## ZrN (space group Fm-3m), dissolved Cr, rich limits set by the pure elements or spontaneous vacancies, ignoring other compounds
r2SCAN meta-GGA results
remark: not checked against measurements
Zr-rich equilibrium activation enthalpy of interstitial diffusion, with its most stable site as the zero of energy: 5.79 eV
N-rich equilibrium activation enthalpy of interstitial diffusion, with its most stable site as the zero of energy: 8.00 eV

## hexagonal tantalum mononitride (space group No. 189), Rh impurity, chemical-potential range limited by precipitation of the pure elements or by vacancies forming spontaneously, without other compounds as competing phases
optB86b-vdW on r²SCAN geometries results
remark: not checked against measurements; may not be converged with the cell's size; this route is in doubt
Ta-rich equilibrium activation enthalpy of interstitial diffusion, with its most stable site as the zero of energy: 6.16 eV
N-rich equilibrium activation enthalpy of interstitial diffusion, with its most stable site as the zero of energy: 8.84 eV

## cubic nickel disilicide (space group No. 225), Al impurity, chemical-potential range limited by precipitation of the pure elements or by vacancies forming spontaneously, without other compounds as competing phases
r2SCAN meta-GGA results
remark: not checked against measurements
Ni-rich equilibrium activation enthalpy of interstitial diffusion, with its most stable site as the zero of energy: 6.30 eV
Si-rich equilibrium activation enthalpy of interstitial diffusion, with its most stable site as the zero of energy: 6.13 eV

## tetragonal N₅Ta₄ (space group No. 87), Cr impurity, chemical-potential range limited by precipitation of the pure elements or by vacancies forming spontaneously, without other compounds as competing phases
PBEsol on r²SCAN geometries results
remark: not checked against measurements; this route is in doubt
Ta-rich equilibrium activation enthalpy of interstitial diffusion, with its most stable site as the zero of energy: 5.03 eV
N-rich equilibrium activation enthalpy of interstitial diffusion, with its most stable site as the zero of energy: 7.11 eV

## TiSi (space group Pnma), dissolved Mo, rich limits set by the pure elements or spontaneous vacancies, ignoring other compounds
RPBE on r²SCAN geometries results
remark: not checked against measurements
Ti-rich equilibrium activation enthalpy of interstitial diffusion, with its most stable site as the zero of energy: 4.83 eV
Si-rich equilibrium activation enthalpy of interstitial diffusion, with its most stable site as the zero of energy: 6.31 eV

## W (space group Pm-3n), dissolved Ir
r2SCAN meta-GGA results
remark: this method missed its lab check
activation energy for interstitial diffusion at equilibrium, referenced to the most stable site: 8.05 eV

## orthorhombic dimolybdenum carbide (space group No. 60), Na impurity, chemical-potential range limited by precipitation of the pure elements or by vacancies forming spontaneously, without other compounds as competing phases
optB86b-vdW on r²SCAN geometries results
remark: not checked against measurements
Mo-rich equilibrium activation enthalpy of interstitial diffusion, with its most stable site as the zero of energy: 4.63 eV
C-rich equilibrium activation enthalpy of interstitial diffusion, with its most stable site as the zero of energy: 4.91 eV

## hexagonal tantalum disilicide (space group No. 180), Sn impurity, chemical-potential range limited by precipitation of the pure elements or by vacancies forming spontaneously, without other compounds as competing phases
r2SCAN meta-GGA results
remark: not checked against measurements
Ta-rich equilibrium activation enthalpy of interstitial diffusion, with its most stable site as the zero of energy: 6.96 eV
Si-rich equilibrium activation enthalpy of interstitial diffusion, with its most stable site as the zero of energy: 6.28 eV

## ZrC (space group Fm-3m), dissolved Ge, rich limits set by the pure elements or spontaneous vacancies, ignoring other compounds
r2SCAN meta-GGA results
remark: not checked against measurements
Zr-rich equilibrium activation enthalpy of interstitial diffusion, with its most stable site as the zero of energy: 6.94 eV
C-rich equilibrium activation enthalpy of interstitial diffusion, with its most stable site as the zero of energy: 5.79 eV

## orthorhombic titanium disilicide (space group No. 63), Ga impurity, chemical-potential range limited by precipitation of the pure elements or by vacancies forming spontaneously, without other compounds as competing phases
r2SCAN meta-GGA results
remark: not checked against measurements
Ti-rich equilibrium activation enthalpy of interstitial diffusion, with its most stable site as the zero of energy: 6.15 eV
Si-rich equilibrium activation enthalpy of interstitial diffusion, with its most stable site as the zero of energy: 5.45 eV

## hexagonal niobium mononitride (space group No. 187), Ni impurity, chemical-potential range limited by precipitation of the pure elements or by vacancies forming spontaneously, without other compounds as competing phases
RPBE on r²SCAN geometries results
remark: not checked against measurements
Nb-rich equilibrium activation enthalpy of interstitial diffusion, with its most stable site as the zero of energy: 6.15 eV
N-rich equilibrium activation enthalpy of interstitial diffusion, with its most stable site as the zero of energy: 8.06 eV